{"compound": "Ga3Al2P2Sb3", "space_group": "R3m", "method": "DFT-r2SCAN", "lowest optical phonon frequency at Γ (imaginary shown as negative) [cm⁻¹]": 38.02}
{"compound": "TiCrNiAl", "space_group": "No. 216", "system": "uniaxial [001] strain of -1.2%", "method": "DFT-HSE06", "lowest optical phonon frequency at Γ (imaginary shown as negative) [cm⁻¹]": 146.5}
{"compound": "Rb3MoO3F3", "space_group": "No. 146", "method": "DFT-PBEsol", "lowest optical phonon frequency at Γ (imaginary shown as negative) [cm⁻¹]": 62.64, "average electronic part of the relative permittivity": 2.578, "zero-frequency electronic refractive index (directional average)": 1.605, "optical birefringence (extraordinary minus ordinary)": -0.070, "measured": "Rb3MoO3F3 (phase not stated): refractive index 1.583 (at 589 nm)"}
{"compound": "Ti3Ir2Pt", "space_group": "No. 123", "system": "(001) biaxial strain, ε∥ = +2.4%, ε⊥ = 0", "method": "DFT-PBEsol", "lowest optical phonon frequency at Γ (imaginary shown as negative) [cm⁻¹]": 57.06}
{"compound": "CsSnH", "space_group": "Ama2", "system": "+2.25% shear strain between [010] and [100]", "method": "PET-MAD-S 1.6 (machine-learned potential)", "lowest optical phonon frequency at Γ (imaginary shown as negative) [cm⁻¹]": 32.69}
{"compound": "Al4P3As", "space_group": "No. 166", "method": "DFT-PBEsol", "lowest optical phonon frequency at Γ (imaginary shown as negative) [cm⁻¹]": 89.91}
{"compound": "PtMnSe4", "space_group": "P2/m", "method": "r²SCAN+rVV10", "remark": "not the ground state", "lowest optical phonon frequency at Γ (imaginary shown as negative) [cm⁻¹]": 87.76}
{"compound": "SnGeSi4", "space_group": "I-4m2", "method": "DFT-PBEsol", "lowest optical phonon frequency at Γ (imaginary shown as negative) [cm⁻¹]": 75.22}